Calculated properties

a free-standing (101) film of 8 cation layers cut from polar orthorhombic (Pca21) Hf0.5Zr0.5O2, polar axis c, Hf and Zr in alternate planes, 1×2 cell, with 3 × (OH⁻ added on the positive face and H⁺ added on the negative face) per 74 Å² cell by r²SCAN+rVV10 (remark: not checked against measurements) => interlayer relaxation between cation layers 1 and 2 relative to the bulk (numbered from the positive polar surface) -11.0 %, interlayer relaxation between cation layers 2 and 3 relative to the bulk (numbered from the positive polar surface) 1.6 %, interlayer relaxation between cation layers 3 and 4 relative to the bulk (numbered from the positive polar surface) -2.0 %, interlayer relaxation between cation layers 4 and 5 relative to the bulk (numbered from the positive polar surface) 0.9 %, interlayer relaxation between cation layers 5 and 6 relative to the bulk (numbered from the positive polar surface) -2.5 %, interlayer relaxation between cation layers 6 and 7 relative to the bulk (numbered from the positive polar surface) 3.4 %
vacuum-separated HfO2 (112) slab containing 8 cation planes and constructed from the tetragonal structure (space group P42/nmc), clean surfaces, biaxial strain ε = +1.5%, indices of the 3.6 × 3.6 × 5.2 Å bulk cell by r²SCAN+rVV10 (remark: this method missed its lab check; it may have no barrier to the lower form; only metastable) => relative change in interlayer spacing from the bulk value for cation layers 1 and 2 (layer 1 at the face with the higher vacuum level) -8.0 %, relative change in interlayer spacing from the bulk value for cation layers 2 and 3 (layer 1 at the face with the higher vacuum level) 1.8 %, relative change in interlayer spacing from the bulk value for cation layers 3 and 4 (layer 1 at the face with the higher vacuum level) -2.6 %, relative change in interlayer spacing from the bulk value for cation layers 4 and 5 (layer 1 at the face with the higher vacuum level) 0.5 %, relative change in interlayer spacing from the bulk value for cation layers 5 and 6 (layer 1 at the face with the higher vacuum level) -2.4 %, relative change in interlayer spacing from the bulk value for cation layers 6 and 7 (layer 1 at the face with the higher vacuum level) 9.0 %
vacuum-separated ZrO2 (110) slab containing 8 cation planes and constructed from the tetragonal structure (space group P42/nmc), indices based on a 3.6 × 3.6 × 5.2 Å unit cell, F substituted for 2 O per 26 Å² on each face, 2 F per O removed by r²SCAN+rVV10 (remark: not checked against measurements; it may have no barrier to the lower form; only metastable) => deviation of the cation interplanar spacing d_1,2 from its bulk value (planes indexed from the surface, averaged over the two film surfaces) 7.8 %, deviation of the cation interplanar spacing d_2,3 from its bulk value (planes indexed from the surface, averaged over the two film surfaces) -2.0 %, deviation of the cation interplanar spacing d_3,4 from its bulk value (planes indexed from the surface, averaged over the two film surfaces) 0.5 %, deviation of the cation interplanar spacing d_4,5 from its bulk value (planes indexed from the surface, averaged over the two film surfaces) 0.0 %